{"compound": "MgCd2S2Se", "space_group": "Imm2, #44", "method": "TASK", "mean electron mass [m_e]": 0.25}
{"compound": "Si2GeO6", "space_group": "C2, #5", "system": "+3.6% biaxial strain in the (001) plane", "method": "PBE", "mean electron mass [m_e]": 0.54}
{"compound": "Cs2PbF6", "space_group": "Fm-3m", "method": "r2SCAN", "mean electron mass [m_e]": 1.16}
{"compound": "AlBN2", "space_group": "P3m1, #156", "method": "mBJ", "mean electron mass [m_e]": 0.50}
{"compound": "SnZn2SiO6", "space_group": "R3, #146", "system": "+3% biaxial strain in the (11-20) plane", "method": "PBEsol", "mean electron mass [m_e]": 0.23}
{"compound": "MgGeTe3", "space_group": "Pm, #6", "method": "rev-vdW-DF2", "remark": "doubtful: the gap is so narrow that the bands may be inverted", "mean electron mass [m_e]": 0.27}
{"compound": "titanium dioxide", "space_group": "P42/nmc, #137", "system": "on the lattice of HfO2", "method": "r²SCAN+SOC", "mean electron mass [m_e]": 0.77, "measured": "unstrained TiO2 (anatase, I41/amd): electron mass 1 m_e (smallest effective mass, slightly oxygen-deficient)"}
{"compound": "Al4SeS3", "space_group": "P-3m1", "system": "P-3m1 order with 17% unlike pairs", "method": "PBE+D3(BJ)", "mean electron mass [m_e]": 0.54}
{"compound": "InSc4YN6", "space_group": "Cm, #8", "method": "PBEsol", "remark": "doubtful", "mean electron mass [m_e]": 0.40}
{"compound": "ScYAlN3", "space_group": "P3m1", "method": "AM05", "remark": "doubtful: the gap is so narrow that the bands may be inverted", "mean electron mass [m_e]": 0.28}
{"compound": "β-quartz GeO2", "space_group": "P6222", "system": "at 8 GPa", "method": "PBEsol", "mean electron mass [m_e]": 0.42}
{"compound": "silica", "space_group": "Cc, #9", "system": "at 6 GPa", "method": "RPBE", "mean electron mass [m_e]": 0.77, "measured": "SiO2 (amorphous): electron mass 0.5 m_e (film, tunnelling effective mass, thermally grown thin oxide, Fowler-Nordheim tunnelling)"}
{"compound": "AlLa3O6", "space_group": "Amm2, #38", "method": "PBEsol+U", "remark": "doubtful", "mean electron mass [m_e]": 0.73}
{"compound": "Sc3Ga2N5", "space_group": "C2/m", "system": "-1.5% biaxial strain in the (100) plane", "method": "PBEsol", "mean electron mass [m_e]": 0.35}
{"compound": "Ge2BiSb3Te8", "space_group": "Pm, #6", "method": "rev-vdW-DF2", "remark": "doubtful: the gap is so narrow that the bands may be inverted", "mean electron mass [m_e]": 0.12}
{"compound": "SnGeO2", "space_group": "P4mm, #99", "method": "LDA", "mean electron mass [m_e]": 0.28}
{"compound": "NbTaLiNaO6", "space_group": "R3, #146", "method": "PBE", "remark": "doubtful", "mean electron mass [m_e]": 2.22}
{"compound": "InScYN3", "space_group": "I4mm, #107", "method": "GLLB-SC", "remark": "doubtful", "mean electron mass [m_e]": 0.24}
{"compound": "AlGa6InN8", "space_group": "Cm, #8", "system": "+1.5% uniaxial strain along [100]", "method": "PBEsol+D3(BJ)", "mean electron mass [m_e]": 0.16}
{"compound": "ZnMgGe2O6", "space_group": "R3, #146", "method": "TASK", "mean electron mass [m_e]": 0.35}
{"compound": "Al3ScN4", "space_group": "Cm, #8", "method": "SCAN", "mean electron mass [m_e]": 0.33}
{"compound": "Ti2CuScO6", "space_group": "I-42m, #121", "method": "mBJ", "mean electron mass [m_e]": 1.95}
{"compound": "GeSi3O8", "space_group": "P2/m, #10", "method": "PBEsol", "mean electron mass [m_e]": 0.48}
{"compound": "GaInSc2O6", "space_group": "P-3m1, #164", "system": "-0.8% biaxial strain in the (0001) plane", "method": "PBEsol", "mean electron mass [m_e]": 0.29}